Simulation summary

At the HSE06-D3(BJ)//r2SCAN+rVV10 level, the reaction H2(g) + Cl* → H* + HCl(g) (exchange with a surface group; the two bonds swap partners) at a surface Si atom on otherwise H-covered (112̄0) surface of 4H-SiC (H* on an C next to the site, 1.07 nm² cell) (remark: not checked against measurements) shows a ΔE_ads before reaction (negative if bound) of -0.07 eV, an overall reaction energy, from separated reactants to separated products of 0.99 eV, a ΔE_rxn from the separated reactants to the adsorbed products, prior to desorption of 0.77 eV and an E_des of the gaseous product of 0.22 eV.
At the PW6B95-D3(BJ)//ωB97X-D3(BJ) level, gaseous Co(N(CH3)2)(CO)3 (remark: a ground state's spin is unsure) shows a singlet energy relative to the triplet of 17.6 kJ/mol.
At the PBE0-D3(BJ) level, the gas-phase reaction NbCl → Nb + Cl (remark: not checked against measurements; spin-orbit coupling is treated only roughly) shows a bond dissociation energy at 298 K (as an enthalpy) of 429.8 kJ/mol and a ΔS_rxn at 298 K and 1 bar of 91 J/(mol K).
At the r²SCAN level, the point defect Be(Al) in alpha-aluminum(III) oxide (relaxed off-site Be configuration, +3 charge state) shows an on-site force constant of Be along the softest direction of 12.2 eV/Å², an intermediate principal on-site spring constant k_mid of beryllium of 15.4 eV/Å² and an on-site IFC of Be (stiffest axis) of 26.1 eV/Å².
According to LAK on r2SCAN geometries, an In atom (neighbours O at 2.05, 2.08, 2.14 and 2.28 Å; nearest metal Ga at 2.87 Å; 5.02 Å from the defect) at an O vacancy holding one H (charge 0; as H on metal; the missing O was bonded to 2 Ga and 1 Zn; nearest metals Ga at 1.9 Å, Zn at 1.9 Å, Ga at 2.5 Å, Ga at 3.2 Å and In at 3.4 Å) in amorphous In-Ga-Zn oxide (In:Ga:Zn = 1:3:2) (remark: a learned potential made the glass; this form is never the stable one in HSE06) has a l = 0 component of the spin population in the atom's PAW augmentation sphere of 0.066 electrons, a p-electron spin moment of the atom within its PAW sphere of 0.045 electrons and a l = 2 spin population in the atom's PAW augmentation sphere of 0.014 electrons.
According to r2SCAN+rVV10, ZnO in the B4 (wurtzite) structure ((0001)-oriented film, -2% biaxial strain) has a volume per cation of 22.95 Å^3, a ratio of the c to the a lattice parameter of 1.678, a ⟨u⟩ of 0.3689 and a σin-plane, mean (+ tensile, − compressive) of -4.5 GPa.
According to HSE06 on r2SCAN geometries, a Ga atom (with a share of the trapped electrons; neighbours O at 1.90, 1.94 and 1.98 Å; nearest metal In at 2.64 Å; 3.4 Å from the defect) at interstitial H (charge -1; as a hydroxyl; nearest metals Zn at 2.3 Å, Ga at 2.4 Å, Ga at 2.4 Å, In at 2.8 Å and In at 2.9 Å) in a-In–Ga–Zn–O with cation ratio In:Ga:Zn = 2:2:1 (remark: such values missed their lab check; a learned potential made the glass; it may ionize in a larger cell; metals trap two of the electrons, and in HSE06 such forms are almost never as stable as charge +1) has a nuclear quadrupole coupling constant C_Q of ⁷¹Ga of -23.2 MHz and a quadrupolar asymmetry parameter ηQ of 0.34.
At the r²SCAN level, a Zn atom (bonded to 4 O; 2.85 Å from the defect) at an O vacancy holding one H (charge -1; as H on metal; the missing O was bonded to 1 In, 1 Ga and 1 Zn; nearest metals Ga at 1.7 Å, Zn at 1.9 Å, Zn at 2.9 Å, In at 3.2 Å and In at 3.6 Å) in amorphous InGaZnO₄ with a low mass density of 5.24 g cm⁻³ (remark: not checked against measurements; a learned potential made the glass; it may ionize in a larger cell; metals trap two of the electrons, and in HSE06 such forms are almost never as stable as charge +1; without the cell's charged background, about 0.2 eV higher per unit of positive charge; with the core hole its sign may differ) shows a Zn 1s BE shift (initial state only) vs. mean Zn BE of the defect-free film of 0.37 eV and a Zn 1s BE shift (initial state only, same atom, defective minus pristine) of -0.03 eV.
According to r²SCAN, Pb interstitial in a-Si₃N₄ (q = +2, midgap Fermi level, mean over the most stable site in each supercell) (remark: not checked against measurements; a learned potential made the glass; the guest binds to a flaw of the glass in some cells) has a solution energy relative to bulk Pb of 2.67 eV and a solution energy referenced to the isolated Pb atom of -0.15 eV.
At the scalar-relativistic ωB97M-V level, the indium–tungsten neutral-atom pair in isolation (energies in the center-of-mass system, collision at zero impact parameter, lowest state found) (remark: not checked against measurements; lacks spin-orbit coupling, which matters here) shows a distance of closest approach r0 at E = 1 eV of 2.157 angstrom, a distance of closest approach r0 at E = 3 eV of 2.035 angstrom, a distance of closest approach r0 at E = 10 eV of 1.796 angstrom, a distance of closest approach r0 at E = 30 eV of 1.531 angstrom and a distance of closest approach r0 at E = 100 eV of 1.237 angstrom.
At the r2SCAN-D4//ωB97X-D3(BJ) level, gas-phase H₂ activation by RhCl(CO) through oxidative addition to yield RhH₂Cl(CO) (remark: the same calculation in ωB97M-V missed its lab check on transition metals' reaction enthalpies) shows a ΔH of reaction at 298 K of -147.4 kJ/mol.
At the r2SCAN+SOC + Boltzmann transport with a constant mean free path level, SrTl [Pm-3m] (r2SCAN structure) (remark: the same calculation in r2SCAN missed its lab check) shows a 295 K Hall concentration (unsigned, from the mean Hall coefficient) of 42.8 ×10²² cm⁻³ and a carrier Hall mobility normalised to a mean free path of 1 nm at 295 K of 0.0962 cm²/(V s).
At the LDA level, monolayer NbOCl₂ in the NbOI₂ structure (+1% in-plane biaxial strain, relaxed starting from a polar phase) (remark: not checked against measurements) shows a lattice constant along the metal-oxygen chain axis of 3.859 Å, a lattice constant along the halogen-bridged axis of 6.656 Å, a separation of the two outermost atomic planes of 3.83 angstrom, a metal dimerization (long minus short metal-metal distance across the halogen bridges) of 0.804 Å, an in-plane 2D polarization of 132 pC/m and a Z_eff per metal atom over its polar displacement of 10.3 e.
At the rev-vdW-DF2 level, the elementary step CH₃CH(CH)NCH* → CH₃CHCH* + HCN* on CoAl(110) with mixed Al/Co termination (remark: this method missed its lab check) shows an activation barrier relative to the adsorbed reactant of 0.53 eV.
According to r2SCAN-D4//ωB97X-D3(BJ), dissociative ionization of gaseous ZnH(SiH₃) by electron impact to give ZnH + SiH₃⁺ + 2 e⁻ (remark: not checked against measurements) has an Eth (thermochemical, 0 K) of 11.11 eV.
According to PBE0-D3(BJ)//ωB97X-D3(BJ), gas-phase SiH⁺ production via e⁻ + SiH(OH) → SiH⁺ + OH + 2e⁻ (remark: not checked against measurements) has an Eth (thermochemical, 0 K) of 13.03 eV.
According to r2SCAN+rVV10, an isolated Mo adatom on Cu(100) covered with 0.25 ML of Cl (remark: not checked against measurements; a lower route may have been missed; the added element's arrangement is assumed) has a lowest hopping diffusion barrier of 0.640 eV.
At the r²SCAN level, the asymmetric 92° grain boundary (1 1 1)/(-1 5 -4) in C49 ZrSi2 (remark: a lower structure may exist) shows an interfacial excess volume per unit area of 0.40 angstrom, a min. Si-Si interatomic distance, d_min of 2.28 angstrom, a shortest Si-Zr contact of 2.55 angstrom and a min. Zr-Zr interatomic distance, d_min of 3.28 angstrom.
According to r2SCAN+rVV10, SiH(NMe2)3 adsorbed on hydroxylated bixbyite Y2O3(111), with 3.1 bridging OH per nm² (coverage 0.52 × 10¹⁴ cm⁻², molecular state) (remark: not checked against measurements) has an energy of adsorption, negative when adsorption is favorable of -1.30 eV.
At the r2SCAN-D4//ωB97X-D3(BJ) level, the gas-phase dissociative electron attachment e⁻ + GeH2(py) → GeH(py)⁻ + H (py: pyridine) (remark: not checked against measurements) shows an Eth (thermochemical, 0 K) of 1.92 eV.
At the HSE06 level, the Cl_N substitutional defect in the TiN(001)/m-ZrO₂(010)/TiN(001) heterostructure with 5.5 O/nm² in excess (in the interfacial atomic layer of the electrode at interface 1, 5 Ti nearest neighbours, areal density 9.2×10¹³ cm⁻²) (remark: one site in one model; includes a wider rearrangement of the stack; another form of the defect shifts it differently; only its sign was checked against measurements) shows a Δφbn (positive if EWF rises) of -0.05 eV.
At the r2SCAN+rVV10 level, the etch step (*O)3Si(CH3) + HF(g) → (*O)2SiF(CH3) + *OH (HF breaking the Si-O back bond) on amorphous SiO2 with 4.1 Si-CH3 per nm² (at the Si that starts bonded to O at 1.62, O at 1.64, O at 1.67 and C at 1.85 Å, whose 1.62 Å bond breaks, 1.45 nm² cell) (remark: one patch of a glass that a learned potential made; one site of one small amorphous model) shows a Si-F distance at the transition state (a bond that the reaction forms) of 1.96 Å, a O-H distance at the transition state (a bond that the reaction forms) of 1.10 Å, a fluorine–hydrogen separation in the transition state for the bond that breaks of 1.28 angstrom, a silicon–oxygen separation in the transition state for the bond that breaks of 1.78 angstrom and a lower bound on the magnitude of the TS imaginary frequency of 524 1/cm.
At the PBEsol on rescaled r2SCAN geometries level, a free-standing 0.61 nm diameter [0001] nanowire of WC [P-6m2] (8 atoms per repeat, as W4C4) (remark: not checked against measurements; partly reconstructed from the ideal cut) shows an excess energy with respect to bulk at 0 K of 1.560 eV/atom and an energy relative to bulk, normalised to the nominal surface area (T = 0 K) of 3.69 J/m^2.
According to r²SCAN, an O atom (bonded to 2 Ga and 1 Zn; 3.35 Å from the defect) at interstitial H (charge -1; as a hydroxyl; nearest metals Ga at 2.5 Å, Ga at 2.6 Å, Ga at 2.6 Å, In at 2.7 Å and Ga at 3.4 Å) in a-In–Ga–Zn–O with cation ratio In:Ga:Zn = 1:2:1 (remark: such values missed their lab check; a learned potential made the glass; metals trap two of the electrons, and in HSE06 such forms are almost never as stable as charge +1; includes a lasting rearrangement of the glass) has a ¹⁷O QCC (C_Q) of -3.67 MHz and a quadrupolar asymmetry parameter ηQ of 0.24.